Computed values

Task: estimate the DFT-r2SCAN result for SrCoOSe [P63mc].
Answer: mean Co spin magnetic moment including the spin polarization it induces 3 Bohr magnetons

Q: What does DFT-r2SCAN give for BaSm2FeS5 [I4/mcm]?
A: The mean Fe spin magnetic moment including the spin polarization it induces is 4 Bohr magnetons.

Q: What does DFT-r2SCAN give for ReZnRa2O6 [Fm-3m]?
A: The mean Re spin magnetic moment including the spin polarization it induces is 0.99 Bohr magnetons.

Task: estimate the DFT-r2SCAN result for iron monosilicide (FeSi) [C2/m].
Answer: mean Fe spin magnetic moment including the spin polarization it induces 1.41 Bohr magnetons

Q: What does DFT-r2SCAN give for melilite-type CuBa2Ge2O7?
A: The mean Cu spin magnetic moment including the spin polarization it induces is 1 Bohr magnetons.

Q: What does r2SCAN+U+rVV10 give for Rb2LiTiCl6 [C2/m]?
A: The mean Ti spin magnetic moment including the spin polarization it induces is 1 Bohr magnetons.

Q: What does r2SCAN+rVV10 give for GdNaTe2 [R-3m]?
A: The mean Gd spin magnetic moment including the spin polarization it induces is 7 Bohr magnetons.

Q: What does r2SCAN+U give for MoZnF6 [P-31c]?
A: The mean Mo spin magnetic moment including the spin polarization it induces is 2 Bohr magnetons.

Task: estimate the DFT-r2SCAN result for In4CrCl7 [C2/m].
Answer: mean Cr spin magnetic moment including the spin polarization it induces 3.19 Bohr magnetons

Q: What does r2SCAN+U give for FeSrTeO6 [P-31c]?
A: The mean Fe spin magnetic moment including the spin polarization it induces is 4 Bohr magnetons.

Q: What does r2SCAN+U+rVV10 give for Rb2MnI5 [I4mm]?
A: The mean Mn spin magnetic moment including the spin polarization it induces is 4 Bohr magnetons.

Task: estimate the r2SCAN+U result for MnBiLi4O6 [C2].
Answer: mean Mn spin magnetic moment including the spin polarization it induces 4 Bohr magnetons

Q: What does r2SCAN+rVV10 give for Sr5MnS6 [C2/m]?
A: The mean Mn spin magnetic moment including the spin polarization it induces is 5 Bohr magnetons.

Task: estimate the DFT-r2SCAN result for GdYF6 [P-6].
Answer: mean Gd spin magnetic moment including the spin polarization it induces 7 Bohr magnetons

Q: What does r2SCAN+U give for EuIrSi3 [I4mm]?
A: The mean Eu spin magnetic moment including the spin polarization it induces is 6.9 Bohr magnetons.

Task: estimate the r2SCAN+U+rVV10 result for VK2RbBr6 [R3].
Answer: mean V spin magnetic moment including the spin polarization it induces 2 Bohr magnetons